DFT results

LiBrO4·3H2O in P6_3mc, No. 186
functional: r2SCAN+rVV10
theoretical density: 2.48 g/cc
energy above the lowest-energy combination of other phases: 93 meV/atom
crystal binding energy relative to isolated atoms: 3.29 eV atom⁻¹

LaNi4Si in Cmmm, (131) surface, no spin
functional: r²SCAN
E_surf: 1.63 J/m2

Fe3Al2Ge (10-10) in P-3m1, No. 164
functional: r²SCAN
E_surf: 1.70 J/m2

yttrium nickelate in Pnma, No. 62
functional: r²SCAN
formation energy per atom: -2.52 eV atom⁻¹